Calculated properties

crystal	space group	theory	remark	energy of formation [eV/atom]
CoAg	P-6m2, #187	WC	doubtful: it includes the strain energy of another functional's geometry	0.50